First-principles data

gas-phase reaction Ti(CH3)Cl3 + HI → Ti(CH3)Cl2I + HCl
functional: transition-state theory with Eckart tunneling on CCSD(T)//ωB97X-D3(BJ)
remark: the same calculation in ωB97M-V missed its lab check on rates; its basis overbinds saddles with such heavy atoms, so the barrier is probably too low
log10 of the high-pressure-limit rate constant (cm³ molecule⁻¹ s⁻¹) at 100 °C: -21.0
log10 of the high-pressure-limit rate constant (cm³ molecule⁻¹ s⁻¹) at 200 °C: -19.3
log10 of the high-pressure-limit rate constant (cm³ molecule⁻¹ s⁻¹) at 300 °C: -18.1
log10 of the high-pressure-limit rate constant (cm³ molecule⁻¹ s⁻¹) at 400 °C: -17.3

Ti2CN (space group I4_1/amd, #141), O trapped at a vacancy of Ti, O adjacent to 5 Ti, host C shifted off the regular sites, incl. vacancy formation, μ_O from O2(g), μ_Ti from pure Ti
functional: r2SCAN+rVV10 on rescaled r2SCAN geometries
remark: not checked against measurements
dissolution energy neglecting zero-point vibrations: 2.22 eV
solution energy including r2SCAN zero-point energy: 2.24 eV

non-crystalline Hf2Si2O5N2, reaction Hf-O + NH3 → Hf-NH2 + H-O of one molecule with one Hf-O bond, at one 1.89 Å bond picked as typical, with the attacked Hf bonded to 3 O and 2 N, and the leaving O to 1 Si and 1 Hf at an angle of 157° to the bond, at the transition state
functional: r2SCAN+rVV10
remark: a learned potential made the glass; the attacked bond doesn't fully break
imaginary vibrational frequency with the remaining glass atoms frozen: 335 1/cm
Hf–O distance (attacked atom to leaving atom): 2.08 Å
interatomic distance from the attacked Hf center to the N of the reacting molecule: 2.09 Å
distance d(N–H) between the molecule's N and the H being transferred: 2.11 Å
interatomic distance between the departing O and the migrating H: 0.99 Å

α-MoO3, argon interstitial, chemical potentials referenced to the elemental phases
functional: rev-vdW-DF2 with HSE06 band edges
remark: a lower state may be missing; not converged with the cell's size; not checked against measurements
defect formation energy with EF halfway between the VBM and CBM: 3.40 eV
thermodynamically stable charge state at EF = E_VBM + Eg/2: 0.00 e

reaction SiH3N(CH3)2* → N(CH3)2* + SiH3* on Si-terminated CoSi2(111) precovered with 3.4 acac per nm², 1.49 nm² cell, acac: acetylacetonate
functional: harmonic transition-state theory on rev-vdW-DF2
remark: this method missed its lab check on clean surfaces' barriers; the layer has a lower arrangement that the search missed; the surface itself rearranges; counts from the reactant's rearranged layer; the top may be too high, as its layer is in a higher form than the reactant's; may be too fast, as any rise to the separated fragments isn't counted
log10 γ (reaction probability per gas-phase collision with the surface, no blocking by the layer, 300 °C): -19.0

gas-phase reaction IrCl3 + HCOOH → Ir(HCOO)Cl2 + HCl
functional: transition-state theory with Eckart tunneling on PW6B95-D3(BJ)//ωB97X-D3(BJ)
remark: the same calculation in ωB97M-V missed its lab check on rates; overstated, as the saddle lies below the reactants; strong spin-orbit coupling is left out
log10 of the high-pressure-limit rate constant (cm³ molecule⁻¹ s⁻¹) at 100 °C: -14.9
log10 of the high-pressure-limit rate constant (cm³ molecule⁻¹ s⁻¹) at 200 °C: -14.8
log10 of the high-pressure-limit rate constant (cm³ molecule⁻¹ s⁻¹) at 300 °C: -14.7
log10 of the high-pressure-limit rate constant (cm³ molecule⁻¹ s⁻¹) at 400 °C: -14.6

AlGaSb2 (space group P-4m2, #115), hafnium substituting for aluminum, ordered phase of the alloy
functional: G₀W₀@r2SCAN + r2SCAN+rVV10 relaxation energies
remark: spin-orbit coupling matters here, and is left out; less sure for a partly filled d or f shell; not converged with the cell's size; not checked against measurements
E(+/0) - E_VBM: 0.97 eV

yttrium-doped tetragonal HfO2 (space group P42/nmc) with Y on 6.25% of its cation sites and compensating vacancies on 1.56% of its O sites, 0% biaxial strain relative to the polar phase's (001) plane, lowest-energy orientation for this phase, one Hf30Y2O63 SQS cell
functional: r2SCAN+rVV10
remark: this method missed its lab check; the tetragonal cell is distorted, and is tetragonal only on average
relative energy (polar Pca2_1 film = 0): 46.0 meV per formula unit

parallel bilayer of H-WTe2 on ZrS2 in AbC AbA stacking, registry given bottom first, anions in caps, strained to a shared lattice constant a
functional: optB86b-vdW
remark: not checked against measurements; rough, as the gap is nearly or fully closed; a negative gap means that bands overlap
calculated band gap: -0.02 eV

reaction NiCl2* + Al* → AlCl* + NiCl* on Al/Ni-terminated NiAl(110) precovered with 12.8 Al per nm², surface cell area 0.94 nm²
functional: optB88-vdW//rev-vdW-DF2
remark: the same calculation in rev-vdW-DF2 missed its lab check on clean surfaces' barriers; it may split as it lands; the surface itself rearranges; the barrier may be too low, as DFT didn't follow the whole path; a lower minimum lies just before the saddle; DFT didn't follow the whole path; the top lies below the separated reactants or products
transition-state energy relative to the separately adsorbed reactants: -0.11 eV

regular As-As bond with added 2 H near the interface of Al2O3 on As-terminated GaAs(001), 1.0 Å deep in GaAs, interface 1, top As-terminated GaAs(001)/Al2O3 interface
functional: r²SCAN
remark: one site in one model; not checked against measurements
passivation reaction energy relative to H2 molecules, with the Fermi level at GaAs midgap (negative if exothermic): 0.11 eV

decomposition of surface-bound CCCHCHO to surface-bound CHCHCC and oxygen adatom on Ir(100)
functional: harmonic transition-state theory on r2SCAN+rVV10//rev-vdW-DF2
remark: the same calculation in rev-vdW-DF2 missed its lab check on barriers
log₁₀ of the forward rate constant kf (s⁻¹) at 200 °C: 3.8
log₁₀ of the forward rate constant kf (s⁻¹) at 300 °C: 5.4
log₁₀ of the forward rate constant kf (s⁻¹) at 400 °C: 6.5
log₁₀(k_−1/s⁻¹), reverse step, per site with θ = 1 for each reacting adsorbate, T = 300 °C: 2.0

hydroxylated α-Al2O3(0001), with 15.3 bridging OH per nm², then modified (added HF: 0.7 per nm²), recoil ejection of F from the surface, kick along the outward normal to the F atom, which has 2 F-Al bonds to the surface and lies 3.22 Å below the highest atom, 1.37 nm² cell at 0 K, one trajectory after a recoil of 9.583 eV
functional: r2SCAN molecular dynamics
potential energy change at 46.32 fs: 5.16 eV
potential energy change at 53.54 fs: 5.39 eV

reaction of H3PO4 with Si(OH)3–OSi(OH)3 (model compound for SiO2) that cleaves the Si–O linkage in aqueous solution, no additional explicit waters, 1 M etchant, associative pathway
functional: PBE0-D3(BJ)/SMD//B3LYP-D4
remark: this method missed its lab check; the change with temperature is unreliable
per-bond log10 TST rate (rate in s⁻¹) for 1 M etchant at T = 80 °C: 0.3
per-bond log10 TST rate (rate in s⁻¹) for 1 M etchant at T = 160 °C: 0.9

H-covered cubic TaN(100) at a coverage of 20.8 H atoms/nm², starting from the clean surface, 0.77 nm² surface cell
functional: rev-vdW-DF2//r2SCAN+rVV10
remark: a rebuilt layer, which a real surface needn't reach; r2SCAN+rVV10's magnetism here may be an artefact; the slab may be too thin; the starting surface has a lower form
work function Φ: 4.50 eV
work function change relative to the unmodified surface: 0.98 eV

gas-phase dissociative ionization e⁻ + SbH(tBu)2 → Sb(tBu)2 + H⁺ + 2 e⁻
functional: r2SCAN-D4//ωB97X-D3(BJ)
remark: not checked against measurements
thermochemical onset at 0 K: 16.36 eV

hydroxylated bixbyite Y2O3(111), with 3.1 bridging OH per nm², reaction O-Y(C5H5)2* + H2O → O-Y(C5H5)(OH)* + CpH (co-reactant's ligand exchange; following O-H* + YCp3 → O-Y(C5H5)2* + CpH; the grafted Y is bonded to one O and one OH of the surface), 1.94 nm² cell
functional: rev-vdW-DF2//r2SCAN+rVV10
remark: not checked against measurements
precursor-state adsorption energy before reaction (negative = bound): -1.02 eV
ΔE_rxn from the separated reactants to the separated products: 0.01 eV
ΔE_rxn from the separated reactants to the separated products, at the most favourable site found: -0.31 eV
reaction energy excluding product desorption (separated reactants to adsorbed products): -0.41 eV
E_des of the gaseous product: 0.41 eV

a shorted capacitor of polar (Pca21) Hf0.5Zr0.5O2 (111) between Pt(111) electrodes, 6 cation planes thick, ordered alloy, fcc Pt strained to fit the film, abrupt single-domain model, polarization counted from cubic fluorite, with Al in place of all the outermost cations and 1/2 O removed for each outermost cation at its top interface, at the bottom electrode
functional: TASK on r2SCAN+rVV10 geometries
remark: the same calculation in r2SCAN+rVV10 missed its lab check; an electrode reconstructed; includes any change in the interface's bonding
n-type SBH difference between polarization states (away from minus toward the electrode): 0.14 eV

wurtzite GaN, defect pair of cadmium substituting for gallium and manganese substituting for gallium, charge -1, spin 2, about Cs symmetry, nucleus: Ga with 4 N at 1.95 Å, 3.18 Å from the atom with the most spin, mean of 2 alike
functional: PBEsol on HSE06 geometries
remark: the sign means little, as η is near 1
⁶⁹Ga quadrupole coupling constant: -1.85 MHz

AlGa3P4 (space group P-43m, #215), lithium substituting for gallium, ordered structure, atoms exchanged with the bulk elements
functional: HSE06
remark: not checked against measurements
defect formation energy with EF halfway between the VBM and CBM: 1.32 eV
thermodynamically stable charge state at EF = E_VBM + Eg/2: -2 e
defect formation energy at the valence band maximum (q = 0): 2.65 eV
defect formation energy at the valence band maximum (q = -1): 2.93 eV
defect formation energy at the valence band maximum (q = -2): 3.61 eV

SiH3N(CH3)2 adsorbed on Si-terminated C54-TiSi2(111) precovered with 3.9 (Cp) per nm², surface cell area 1.82 nm²
functional: rev-vdW-DF2
remark: it may split as it lands; the layer has a lower arrangement that the search missed
total net Bader charge summed over the adsorbate atoms: 0.00 e
change in surface work function after adsorption: 0.05 eV
top harmonic vibrational frequency of the adsorbed species: 3005 1/cm

amorphous In-Ga-Zn oxide (In:Ga:Zn = 2:3:1), O atom (bonded to 3 In and 1 Zn at 2.06 to 2.30 Å), defect-free, quenched sample 8
functional: HSE06 on r2SCAN geometries
remark: such values missed their lab check; a learned potential made the glass
C_Q(¹⁷O): -2.53 MHz

amorphous phase of In-Ga-Zn-O with 1:4:1 cation stoichiometry, O atom (bonded to 1 In and 2 Ga; 2.87 Å from the defect) at an O vacancy holding two H (charge 0; as two H on metals; the missing O was bonded to 3 Ga; nearest metals Ga at 2.1 Å, Ga at 2.3 Å, Ga at 2.9 Å, Zn at 3.0 Å and Ga at 3.2 Å)
functional: r²SCAN
remark: such values missed their lab check; a learned potential made the glass; includes a lasting rearrangement of the glass; the sign means little, as η is near 1
C_Q(¹⁷O): -5.69 MHz
quadrupolar asymmetry parameter ηQ: 0.92

a single Pb adatom on Si(111), with one H on each top Si atom
functional: PBEsol
remark: the same calculation in r2SCAN+rVV10 missed its lab check on barriers; it has partly or wholly broken a bond of the surface
Ed (hopping, easiest direction): 0.579 eV

diamond-cubic Ge (space group Fd-3m, #227), defect pair of indium at a substitutional site and a hydrogen interstitial, 0 charge state, lattice parameters fixed at experimental values
functional: r²SCAN
net atomic charge from Bader analysis for one Ge atom 2.4 Å from the center of the defect: 0.22 e
net atomic charge from Bader analysis for one Ge atom 2.7 Å from the center of the defect: -0.13 e
average partial charge from Bader analysis of 2 germanium atoms 2.9 Å away from the defect center: -0.14 e
average partial charge from Bader analysis of 2 germanium atoms 3.7 Å away from the defect center: 0.00 e
net atomic charge from Bader analysis for one Ge atom 3.8 Å from the center of the defect: 0.00 e
average partial charge from Bader analysis of 2 germanium atoms 3.9 Å away from the defect center: 0.01 e

amorphous SiBCN containing 8 atomic percent hydrogen (modeled as Si28B24N54C8H10), reaction Si-N + CH3OH → Si-OCH3 + H-N of one molecule with one Si-N bond, at one 1.77 Å bond picked for a low transition state, with the attacked Si bonded to 3 N and 1 C, and the leaving N to 1 H, 1 B and 1 Si at angles of 108° and 146° to the bond, in the product
functional: r2SCAN+rVV10
remark: the glass is a bond-switching model; other bonds change too
Si–N distance (attacked atom to leaving atom): 3.08 Å
interatomic distance from the attacked Si center to the O of the reacting molecule: 1.65 Å
distance d(O–H) between the molecule's O and the H being transferred: 2.01 Å
interatomic distance between the departing N and the migrating H: 1.02 Å

rutile SnO2, defect pair of aluminum substituting for tin and tantalum substituting for tin, charge +1, spin 1/2, about Cs symmetry, nucleus: Sn with 6 O at 2.05 to 2.10 Å, 4.64 Å from the atom with the most spin, mean of 2 alike
functional: r2SCAN on HSE06 geometries
remark: the isotropic part lacks core polarization
isotropic ¹¹⁹Sn hyperfine coupling constant A_iso: 52.2 MHz
anisotropic ¹¹⁹Sn hyperfine coupling constant b (A∥ = a + 2b): -0.71 MHz

amorphous ternary oxide containing indium and zinc in a mole ratio of 1 to 1, O atom (bonded to 3 In and 1 Zn; 3.59 Å from the defect) at interstitial H (charge +1; as a hydroxyl; nearest metals Zn at 2.5 Å, Zn at 2.6 Å, Zn at 2.6 Å, In at 2.6 Å and In at 2.8 Å)
functional: LAK on r2SCAN geometries
remark: such values missed their lab check; a learned potential made the glass; the sign means little, as η is near 1
C_Q(¹⁷O): -2.22 MHz

c-BN, vanadium substituting for boron, charge +1, spin 1/2, about D2d symmetry, nucleus: B with 4 N at 1.53 to 1.57 Å, 2.63 Å from the atom with the most spin, mean of 8 alike
functional: HSE06
remark: in a test radical the isotropic part was over 25% off the all-electron value
¹¹B Fermi contact term A_iso: 11.3 MHz
dipolar hyperfine coupling T of ¹¹B (A∥ = a_iso + 2T): 1.69 MHz

RuH2(PF3)4* → RuH2(PF3)3* + PF3* on Al/Ru-terminated RuAl(110)
functional: optB88-vdW//rev-vdW-DF2
remark: the same calculation in rev-vdW-DF2 missed its lab check; only an estimate, as no saddle converged
apparent activation barrier, referenced to the gas-phase reactant: -1.01 eV

H2* on CH-precovered Si-terminated t-WSi2(112) (4.8 CH per nm²), surface cell area 1.24 nm²
functional: optB88-vdW//rev-vdW-DF2
remark: the same calculation in rev-vdW-DF2 missed its lab check on clean surfaces; the surface itself rearranges
ΔE_ads (negative for stable adsorption): -0.10 eV
change in E_ads with respect to the pristine surface (positive = less strongly bound): -0.02 eV

zinc blende ZnO with Zr on 2.08% of the cation sites and compensating vacancies on 2.08% of the cation sites, stress-free, one quasi-random Zn46ZrO48 cell
functional: r2SCAN+rVV10
V per cation: 23.54 Å3